Simulation summary

| Crystal | Space group | Case | Method | Remark | Theoretical band gap [eV] |
|---|---|---|---|---|---|
| HfSi2O6 | C2 | lattice parameters set to TiSi2O6 values | DFT (PBEsol) | - | 5.2 |
| LiTmS2 | R-3m | - | hybrid DFT (HSE06) | doubtful | 2.7 |
| Ba2HFBr2 | P-4m2 | - | hybrid DFT (HSE06) | - | 4.9 |
| KZnP | P-6m2 | lattice parameters set to RbZnP values | DFT (PBEsol) | - | 0.5 |
| dicobalt carbide (Co2C) | Pnnm | uniaxial [100] strain of -2.25%, laterally clamped | DFT (r2SCAN) | - | 0.0 |
| LiTa3O8 | P21/c | - | hybrid DFT (HSE06) | - | 5.2 |
| Cs2SnBrCl3I2 | Fmm2 | - | PBE0-1/3 | - | 3.6 |
| CaSbAsO6 | P-31m | - | GW (G0W0 from r2SCAN) | - | 5.5 |
| CuNiSn | P-62m | - | AM05 | - | 0.0 |
| LiSbSe2 | R-3m | on the lattice of InSbSe2 | hybrid DFT (HSE06) | - | 1.1 |
| NaTbTe2 | R-3m | - | PBEsol+SOC | - | 0.0 |
| Pb2Sb2Te3S2 | Cm | - | DFT (PBEsol) | doubtful: the gap is so narrow that the bands may be crossed or inverted | 0.1 |
| BaIrGa2 | Cmcm | - | hybrid DFT (HSE06) | - | 0.0 |
| Sr2Y2O5 | P4/mmm | - | hybrid DFT (HSE06) | - | 3.5 |
| Ag2ZnSnS3Te | Cm | +4.5% shear, axes [100] and [010] | hybrid DFT (HSE06) | - | 1.0 |
| AgCuBr6 | P312 | - | HSE12s | - | 0.0 |
| Ni5In2 | Cccm | +3% equibiaxial strain in (001) | HSE12s | - | 0.0 |
| CuAgSc2S3Te | Cm | lattice parameters set to CuAgAl2S3Te values | vdW-DF | - | 0.9 |
| TiPt2S2Se4 | P3m1 | at 1 GPa | HSE06+D3(BJ) | - | 0.0 |
| CuCoAl | P-62m | - | PBEsol+SOC | - | 0.0 |
| PbAg2GeS3Se | P21 | - | hybrid DFT (HSE06) | - | 1.8 |
| C6Br6 | P2_1/c | (100)-plane biaxial strain: +1.5%, cell clamped out of plane | r2SCAN50 | - | 6.3 |
| HfSb | P2_13 | - | rev-vdW-DF2 | - | 0.0 |
| In2B2PAs3 | Cm | +0.75% equibiaxial strain in (010) | DFT (r2SCAN) | doubtful: the gap is so narrow that the bands may be crossed or inverted | 0.0 |
| TaTi2Cr4Mo | Pmmm | - | DFT (r2SCAN) | - | 0.0 |
| AlGa3S4I4 | Cm | - | GW (G0W0 from r2SCAN) | - | 3.1 |
| SrAg2Sn2 | P4/nmm | - | hybrid DFT (HSE06) | - | 0.0 |
| BiAlBr6 | R-3 | - | DFT-LDA | - | 2.4 |
| C10H20N6NiO8S2 | P-1 | at 1 GPa | DSH | - | 7.0 |
| Cr3Nb4N7 | R-3m | at 6 GPa | DFT (PBEsol) | - | 0.0 |
| Cu2B2S3Se | C2 | C2 site ordering, fraction of unlike pairs = 42% | DFT (PBEsol) | - | 1.5 |
| Tl2Sc2As2O | I4/mmm | on the lattice of K2Sc2As2O | rev-vdW-DF2 | - | 0.0 |